DFT results

MeCHO adsorbed on bare Mo(110), molecular adsorbate, areal density 0.89 nm⁻²
functional: r²SCAN+rVV10
deformation energy of the surface: 0.16 eV
deformation energy of the adsorbate: 2.81 eV
interaction energy of the deformed adsorbate and surface: -5.38 eV
nonlocal dispersion term of the adsorption energy: -0.34 eV